Simulation summary

crystal	symmetry	system	functional	heat of solution of Ca [eV]	heat of solution of Ca at saturation [eV]	change of volume by one atom of Ca [Å³]
Ti3N	R-3c	single calcium impurity atom	r2SCAN	2.74	2.74	8.4
Co3Ir7	C2/m	dilute Ca solute	r2SCAN	1.04	2.68	10.5
Nb2C	P-3m1	dilute Ca solute	r2SCAN	2.81	2.81	6.2
theta-tantalum mononitride	P-6m2	single calcium impurity atom	r2SCAN	1.29	3.31	4.1
Zr6C5	C2/m	single calcium impurity atom	r2SCAN	2.32	2.32	5.4
Zr3Ru4Ga	P4/mmm	single calcium impurity atom	r2SCAN	0.63	0.90	9.2
Hf4TaN4	I4/m	single calcium impurity atom	r2SCAN	0.62	0.94	3.4
MgZr3N4	I4/mmm	single calcium impurity atom	r2SCAN	-1.82	0.36	5.6
Ta5NbC6	C2/m	single calcium impurity atom	r2SCAN	0.15	0.67	4.7